compound; space group; method; ρ(300 K) [μΩ·cm]
Ni2SrGe; P63/mmc; PBEsol; 11.2
Zr3CN2; P-3m1; r2SCAN; 15.8